First-principles data

| crystal | space group | theory | result |
|---|---|---|---|
| Ta5Ti3Si8 | Cm | r2SCAN | formation energy per atom -0.6 eV per atom |
| Zn8IrMg3 | P3m1 | PBEsol | DOS near EF (about ±0.4 eV) 0.267 states/eV per atom |